We ran r2SCAN+SOC on Sn at the As position (next to 6 Sc) in Sc3ThAs4 [Pm-3m, cubic] (x_Sn = 6.25%) and found that its density of electronic states g(E) within roughly 0.4 eV on either side of the Fermi level is 0.263 states/eV per atom.
We ran DFT-PBEsol on neutral Si on the Ge site (site 3 of 6) in ordered Ge0.75Si0.25 [P3m1, trigonal] (supercell of 32 atoms, under silicon-rich conditions) and found that its formation energy is 0.0 eV.
We ran DFT-PBE on the (100) surface of MnNbO4 [I-4m2] (3.9 Å film) and found that its maximum local spin moment is 3.089 μ_B.
We ran PBE+D3(BJ) on Hg3CuS4 [Pmm2, orthorhombic] and found that its density of electronic states g(E) within roughly 0.4 eV on either side of the Fermi level is 0.374 states/eV per atom.
When Re at the W position in WNbS2Te2 [P-6m2, hexagonal] (1 in every 4 substituted) is calculated with optB88-vdW (remark: doubtful: the cells may differ in a second way, such as a distortion that only some of them made, so their differences needn't come from the stated change), the density of electronic states g(E) within roughly 0.4 eV on either side of the Fermi level is 0.608 states/eV per atom.
When TlLi3Te3 [Pm-3m, cubic] is calculated with DFT-r2SCAN, the G_Hill is 11.23 GPa, the VRH Young's modulus is 29.77 GPa, the C11 is 55.72 GPa, the C12 is 14.83 GPa and the C44 is 7.34 GPa.
We ran DFT (LDA) on YCI [C2/m, monoclinic] and found that its density of electronic states g(E) within roughly 0.4 eV on either side of the Fermi level is 0.262 states/eV per atom.
When the neutral Mo vacancy in MoTaS4 [P-6m2, hexagonal] (24-atom simulation cell, with respect to the elemental phases) is calculated with PET-OMat-S (machine-learned potential) (remark: doubtful: it includes the strain energy of another functional's geometry), the formation energy is 6.4 eV.
We ran DFT-PBE on Mo2WSi6(001) surface [C222, orthorhombic] (6.6 Å thick film) and found that its average nearest-neighbor distance is 2.536 Å, its film thickness measured between the outermost atomic centers is 4.502 Å and its minimum interatomic distance is 2.451 Å.
We ran DFT-PBEsol on the (001) surface of MnP-type NiSi [Pnma] (11.0 Å film) and found that its surface formation energy is 2.1 J m⁻².
When ordered Zr0.5Ti0.5Si2(010) surface [Pmmn, orthorhombic] (5.4 Å thick film) is calculated with DFT (LDA), the vacuum work function is 4.6 eV.
When Ge substituting for Al (next to 6 Al, 2 Cu and 4 W) in W2CuAl5 [P4/mmm] (1 in 20) is calculated with PET-OMAD-S (machine-learned potential), the substitution energy is 0.4 eV.